crystal, method, remark, electron barrier [eV], hole barrier [eV]
OsO2/AlN(0001) Schottky contact, r2SCAN with HSE06 band edges, this method failed its lab check, 3.96, 1.65
BaSi6/InP(001) Schottky contact, r2SCAN with HSE06 band edges, this method failed its lab check, 0.36, 0.98
ZrSi on O-terminated diamond(110), r2SCAN with HSE06 band edges, this method failed its lab check, 2.40, 2.90
OsB2/Ge(001) Schottky contact, r2SCAN with HSE06 band edges, this method failed its lab check, 0.56, 0.10
NbRh/Si(001) Schottky contact, r2SCAN with HSE06 band edges, this method failed its lab check, 0.36, 0.76
Y3Si5/AlGaAs2(001) Schottky contact, r2SCAN with HSE06 band edges, this method failed a lab check: a barrier's change between two contacts on one III–V crystal; this method failed a lab check: a barrier's change between two nitrides or other such compounds on Si or Ge, 0.60, 1.14
1L-SnSe2 on a Ti2CCl2 electrode, r2SCAN+rVV10 with HSE06 band edges, "this method failed a lab check: a barrier's change between two contacts, against spectra", 0.202, 1.233
YZn12 on CdZnTe2(001), r2SCAN with HSE06 band edges, this method failed its lab check, 0.20, 1.27
PtAl2 on 3C-SiC(110), r2SCAN with HSE06 band edges, this method failed its lab check, 0.94, 1.29
TiPt3 on BAs(110), r2SCAN with HSE06 band edges, this method failed its lab check, 1.45, 0.31
ScNi/Ge(001) Schottky contact, r2SCAN with HSE06 band edges, this method failed its lab check, 0.26, 0.39
hexagonal Hf(0001) on top of tetragonal ThOTe(001), r2SCAN+rVV10 with HSE06 band edges, this method failed a lab check: a barrier's change between two metals on one substrate, -0.26, 0.81
ReB2/Si(111) Schottky contact, r2SCAN with HSE06 band edges, this method failed its lab check, 0.86, 0.26
Im-3m Li(110) on P31c Si3N4(10-10), r2SCAN+rVV10 with HSE06 band edges, this method failed a lab check: a barrier's change between two metals on one substrate, 2.87, 3.27
amorphous Lu2O3 on monolayer WSe2, r2SCAN with hybrid band edges, a learned potential made the glass; this method failed its lab check, 2.285, 1.447
film of a-Al0.9Nb0.1O1.6 on 1L-MoS2, r2SCAN with hybrid band edges, a learned potential made the glass; this method failed its lab check, 1.982, 2.853